Simulation summary

ordered In0.75Ga0.25As (R3m), neutral point defect H_i, 48-atom simulation cell by DFT (r2SCAN) (remark: doubtful: the moment doesn't fit the electron count, so bands are partly filled on this k-mesh) => net spin moment of the cell 0.744 μB, largest spin moment on one atom 0.047 μB
Cd3S2Te2Zn (P3m1), (11-20)-oriented surface, 10.7 Å thick film by N12-SX (remark: doubtful: it includes the strain energy of another functional's geometry) => surface energy 0.18 J/m²
AsCSc3 (Cmcm), neutral point defect v_As, 30-atom simulation cell by DFT (r2SCAN) => density of states within about 0.4 eV of the Fermi level 0.737 states/eV per atom
AgHg2InS3Se (Cm) by SCAN0 (remark: doubtful: it includes the strain energy of another functional's geometry) => energy of mixing from AgHg2InS4 and AgHg2InSe4 in the I-42m structure 2.087 meV/atom
Ag2Al3Cu2 (P1) by rev-vdW-DF2 => calculated band gap 0.00 eV
Ga3MgSn4Sr2 (P-4m2) by MS-B86bl => density of states within about 0.4 eV of the Fermi level 0.375 states/eV per atom
C7GeSi8 (F-43m), neutral point defect C_Si (4-fold site), 64-atom supercell, referenced to the pure elements by DFT (r2SCAN) => defect formation energy 5.32 eV
PdPt2V (P4/mmm), neutral vanadium on the Pd site, 32-atom supercell, referenced to the pure elements by r2SCAN+rVV10 => defect formation energy -0.67 eV
PtTe6V2, neutral point defect Va_Te (next to 1 Pt and 2 V) in a sheet, 27-atom simulation cell by hybrid DFT (HSE06) => work function 5.19 eV
La2Pd5Zn2 (P4/mmm) by DFT (r2SCAN) => lattice constant a 4.252 Å, lattice constant c 9.394 Å
HfIn4Pd5 (P4/mmm), (101)-oriented surface, 9.7 Å thick film by r2SCAN+D3(BJ)-ATM+SOC => work function 4.50 eV
Sb3Sc2Y (I4/mmm), (100)-oriented surface, 6.3 Å thick film by r2SCAN+SOC (remark: doubtful) => density of states within about 0.2 eV of the Fermi level 0.429 states/eV per atom
CaRuBN (P4/nmm), (100) surface, 7.1 Å film by hybrid DFT (HSE06) => work function 3.50 eV
Fe5Si3 (Im-3m), Mn substituting for Fe (next to 8 Fe), 5% Mn by rev-vdW-DF2 => density of states within about 0.4 eV of the Fermi level 0.575 states/eV per atom, spin polarisation near the Fermi level 29.28 %, net spin moment of the cell 14.61 μB, largest spin moment on one atom 2.464 μB
Al4NiPtRu2 (R-3m), (11-20)-oriented surface, 6.3 Å thick film by DFT (r2SCAN) => density of states within about 0.2 eV of the Fermi level 0.520 states/eV per atom
In2Pd2RhSnY3 (Cm), neutral point defect Y_In, 27-atom simulation cell by DFT (r2SCAN) => mean outward shift of the defect site's first shell of neighbours 0.031 Å, largest shift of a host atom 0.280 Å
C2Ga2NbZr3 (P3m1), (11-20)-oriented surface, 4.9 Å thick film by DFT-PBEsol => calculated band gap 0.00 eV
Br3Pu (Cmcm), neutral point defect Br_Pu, 24-atom simulation cell by rVV10 (remark: doubtful) => density of states within about 0.4 eV of the Fermi level 1.099 states/eV per atom, spin polarisation near the Fermi level 80.31 %
Ag3NaSe4Zr (P-43m) by BLYP => volume 30.8 Å³ per atom
CoSi3Zr3 (C2/m), neutral point defect v_Zr (8-fold site), 42-atom supercell, referenced to the pure elements by PET-OMAD-S (machine-learned potential) => defect formation energy 3.73 eV
CaPdZn2Ge (C2), Al substituting for Zn (5-fold site), 1 in 10 by DFT-PBEsol => substitution energy -0.36 eV
IrRu (Cm), neutral point defect Ir_Ru (site 4 of 5), supercell of 30 atoms, under iridium-rich conditions by DFT-PBEsol => defect formation energy 0.00 eV
MoPdTa2 (P4/mmm), (110)-oriented surface, 9.1 Å thick film by hybrid DFT (HSE06) => calculated band gap 0.00 eV
BaRh2Si2 (P2_1/c), (010)-oriented surface, 13.3 Å thick film by DFT-PBEsol => surface energy 1.40 J/m²